Within PBEsol, the band of the antisymmetric deformation of CH3 bonded to C (2 modes per cell) at the reacting site after the step EtSH → SEt* + H* (EtSH dissociates at a bond to H) on bare (110)-oriented W (cell area 1.1 nm²) (remark: such values missed their lab check in r2SCAN+rVV10; the product may have lower forms) is found to have an ω_harm (intensity-weighted mean) of 1413 cm⁻¹.
The band of the bend of GeH bonded to three Ge (2 modes per cell) at the reacting site after the step SiH3CH3(g) → SiH2CH3* + H* (at the two atoms of one dimer (bare Ge and bare Ge)) on bare Ge(001) slab with the (2×1) reconstruction (cell area 2.6 nm²) was studied in PBEsol (remark: the product may have lower forms), where its ω_harm (intensity-weighted mean) equals 526 cm⁻¹.
N on As's site next to a vacancy of As in zinc-blende GaAs (F-43m) (charge +3, Cs symmetry, local vibrational mode: the 3rd highest of 3) was studied in RPBE at r²SCAN's lattice, where its harmonic wavenumber for a supercell of 64 lattice sites with single-k-point sampling equals 392 cm⁻¹.
The Li_Ga-Fe_Ga associate in hexagonal gallium(III) nitride (charge -2, Cs symmetry, local vibrational mode: the 3rd highest of 9, mainly a stretch of N-Li, in a phonon gap) was studied in r2SCAN (remark: its lab check passed, but had no case like this), where its vibrational frequency in the harmonic approximation equals 524 cm⁻¹ and its ν̃_harm (¹⁴N → ¹⁵N at an N 2.02 Å from the defect Li) equals 520 cm⁻¹.